Calculated properties

reaction Mo(EtCp)* + O* → Mo(cyclo[C(CHCH3)CHCHCHCH])* + OH* on Mo(110) by r²SCAN+rVV10//rev-vdW-DF2 (remark: the same calculation in rev-vdW-DF2 missed its lab check; the barrier may be too low, as DFT didn't follow the whole path) -> activation energy relative to the separately adsorbed reactants 1.64 eV
NH2* + O* → NH* + OH* on Ir(111) by rev-vdW-DF2 (remark: this method missed its lab check) -> activation energy relative to the separately adsorbed reactants 1.08 eV
CH3C(C)CH* + O* → CH2C(C)CH* + OH* on Ru(10-15) by RPBE//rev-vdW-DF2 -> activation energy relative to the separately adsorbed reactants 1.60 eV
RhCl2* + H* → RhCl* + HCl* on Rh(111) by optB88-vdW//rev-vdW-DF2 (remark: the same calculation in rev-vdW-DF2 missed its lab check; only an estimate, as no saddle converged) -> activation energy relative to the separately adsorbed reactants 1.66 eV
the reaction Cu(Me-amd)* + O* → Cu(CH3NC(CH3)NCH2)* + OH* on Cu(111), Me-amd: N,N'-dimethylacetamidinate by RPBE//rev-vdW-DF2 -> activation energy relative to the separately adsorbed reactants 0.76 eV
the reaction Al(CH3CH(CH2)CH3)3I* + TiI3* → Al(CH3CH(CH2)CH3)2I* + Ti(CH3CH(CH2)CH3)I3* on Al-terminated Al3Ti(110) by rev-vdW-DF2 (remark: this method missed its lab check; only an estimate, as no saddle converged) -> activation energy relative to the separately adsorbed reactants 1.10 eV